DFT results

Si8C2SnGe5 (space group Fmm2, orthorhombic) (shear strain of +0.75% between the [100] and [010] directions) was studied in r2SCAN, where its mean nearest-neighbor separation equals 2.265 Å, its shortest Ge–neighbor distance in the first coordination shell equals 2.341 Å and its longest Ge bond length in the first coordination shell equals 2.364 Å. Within HSE06+D3, ZrP2O6H2 (space group P-3m1) (+1.6% biaxial strain in the (0001) plane, other dimensions held) is found to have a mean nearest-neighbor separation of 1.524 Å, a shortest P–neighbor distance in the first coordination shell of 1.392 Å and a longest P bond length in the first coordination shell of 1.520 Å. Tl2BaCd2Se4 (space group C2/m, monoclinic) (using the Cs2BaCd2Se4 cell parameters) was studied in PBEsol, where its mean nearest-neighbor separation equals 2.844 Å and its Tl-site bond length averaged over the 14 nearest neighbours equals 3.920 Å. Ni2Sn3 (space group P-3m1, trigonal) (using the Ni2In3 cell parameters) was studied in r2SCAN, where its mean nearest-neighbor separation equals 2.620 Å and its mean first-shell distance ⟨R⟩ for the Sn site equals 2.848 Å. Within PBEsol, Co2PtPd (space group Pmmm, orthorhombic) (using the Co2PtCu cell parameters) is found to have a mean nearest-neighbor separation of 2.530 Å and a Pd-site bond length averaged over the 12 nearest neighbours of 2.567 Å. Within r2SCAN, NaGaBi (space group C2/m, monoclinic) (shear strain of +2.4% between the [100] and [010] directions) (remark: doubtful: the cell may not be fully relaxed) is found to have a mean nearest-neighbor separation of 2.822 Å, a shortest Bi–neighbor distance in the first coordination shell of 2.821 Å and a longest Bi bond length in the first coordination shell of 3.277 Å. Within HSE06+D3, C14H12Cl6Si2 (space group P-1, triclinic) (+1.5% biaxial strain in (001), no Poisson relaxation) is found to have a mean nearest-neighbor separation of 1.319 Å, a shortest C–neighbor distance in the first coordination shell of 1.082 Å and a longest C bond length in the first coordination shell of 1.512 Å. HfNi4S4 (space group I-42m, tetragonal) (+1% biaxial strain in (110), no Poisson relaxation) was studied in r2SCAN, where its mean nearest-neighbor separation equals 2.237 Å, its shortest Hf–neighbor distance in the first coordination shell equals 2.398 Å and its longest Hf bond length in the first coordination shell equals 2.702 Å.